PBEsol on HSE06 geometries run on monoclinic HfO2 [P21/c], Lu on Hf's site, charge 0, spin 1/2, about C1 symmetry, nucleus: Lu with 7 O at 2.14 to 2.33 Å, part of the defect, 2.25 Å from the atom with the most spin (remark: a lower, rearranged state exists) finished: net spin on the atom (in its Voronoi cell) = 0.011 electrons
PBEsol on HSE06 geometries run on 4H-carborundum, Rh-for-Si substitution, 4H polytype, charge -2, spin 3/2, on the hexagonal site of Si, about C3v symmetry, nucleus: Rh with 4 C at 2.07 to 2.09 Å, part of the defect and with the most spin finished: net spin on the atom (in its Voronoi cell) = 1.139 electrons